Simulation summary

an isolated Sb⁰–Sb⁰ atom pair (lowest-energy state found, with respect to the isolated atoms) was studied in scalar-relativistic ωB97M-V (remark: not checked against measurements), where its pair potential V(r) at r = 0.35 Å equals 9516.4 eV, its pair potential V(r) at r = 0.4 Å equals 6653.1 eV, its pair potential V(r) at r = 0.45 Å equals 4835.8 eV, its pair potential V(r) at r = 0.5 Å equals 3589.6 eV, its pair potential V(r) at r = 0.6 Å equals 2036.5 eV and its pair potential V(r) at r = 0.7 Å equals 1194.3 eV. an isolated pair of neutral C and Nb atoms (lowest electronic state found, relative to the separate atoms) was studied in scalar-relativistic r2SCAN (remark: not checked against measurements), where its pair potential V(r) at r = 1.5 Å equals -4.011 eV. an isolated neutral Be–Co atom pair (lowest-energy state found, with respect to the isolated atoms) was studied in scalar-relativistic Hartree-Fock (remark: not checked against measurements), where its pair potential V(r) at r = 0.35 Å equals 626.0 eV, its pair potential V(r) at r = 0.4 Å equals 444.3 eV, its pair potential V(r) at r = 0.45 Å equals 326.0 eV, its pair potential V(r) at r = 0.5 Å equals 244.0 eV, its pair potential V(r) at r = 0.6 Å equals 139.1 eV and its pair potential V(r) at r = 0.7 Å equals 80.40 eV. Within scalar-relativistic Hartree-Fock, an isolated Se⁰–Se⁰ atom pair (lowest-energy state found, with respect to the isolated atoms) (remark: not checked against measurements) is found to have a pair potential V(r) at r = 2 Å of -1.061 eV.